DFT results

Ba₄CoFeN₄ (P2₁/m, monoclinic) | HSE06 (remark: the magnetic order is undecided) | net moment: 0.00 μB/atom
Sr6(O2)7 (C2/m) | r²SCAN | density: 4.31 g/cm³ | energy above competing phases: 26 meV/atom | cohesive energy: 4.39 eV/atom
Mn₃Se₂S (P6₃/mmc, hexagonal) | r2SCAN+rVV10 | density: 5.30 g/cm³ | energy above competing phases: 10 meV/atom | cohesive energy: 4.12 eV/atom
Sc3N (C2/m) | r²SCAN | largest atomic moment: 0.31 μB | magnetisation: 0.00 T | size of the spin polarisation at Fermi level: 0.00 % | lead of parallel spins over the best other order: -16 meV per magnetic atom